Calculated properties

Q: What does r2SCAN with HSE06 band edges give for fluorine substituting for oxygen (F<sub>O</sub>) in alpha-W<sub>2</sub>La<sub>2</sub>O<sub>9</sub> (atomic position 2i: 0.23, 0.82, 0.09) (remark: further charges may be stable)?
A: The ZPL position for hole capture by a center of charge 0 is 3.57 eV, the reorganization energy for hole capture by the q = 0 defect is 1.04 eV, the ⟨ħω⟩ (h⁺ capture, initial q = 0) is 71 meV, the lower bound on the HR factor for hole capture at charge 0 is 14.6, the classical activation energy for non-radiative capture of a hole by the defect with charge 0 is 1.55 eV and the peak emission energy E<sub>em</sub> for hole capture at charge 0 (if radiative) is 2.53 eV.